| crystal | space group | theory | result |
|---|---|---|---|
| TiCrRu2As2 (titanium chromium ruthenium arsenide) | R3m, no. 160 | DFT-r2SCAN | mass density 7.80 g cm⁻³; cohesive energy 4.79 eV atom⁻¹ |
| LaRePO | P4/nmm, no. 129 | DFT-r2SCAN | calculated bandgap 0.00 eV |